Calculated properties

Task: estimate the PET-OMat-S (machine-learned potential) result for MoP (P6_3/mmc) (wurtzite starting geometry).
Answer: heat of formation -0.09 eV per atom

Q: What does PBE give for TaWN2 (P-3m1)?
A: The heat of formation is -0.57 eV per atom.